Calculated properties

## AsI₃ (arsenic triiodide) [R3̄]
rev-vdW-DF2 results
hole mass (harmonic mean over directions): 0.943 m_e

## ordered In₀.₈Al₀.₂P [R3m]
DFT-r2SCAN results
hole mass (harmonic mean over directions): 0.223 m_e

## Ba2SrHf3O9 [Cmmm]
DFT-r2SCAN results
remark: doubtful
hole mass (harmonic mean over directions): 1.269 m_e

## Pt₃ZnO₆ [Cmmm], +1.5% uniaxial strain along [100], other dimensions held
DFT-r2SCAN results
remark: doubtful
hole mass (harmonic mean over directions): 0.901 m_e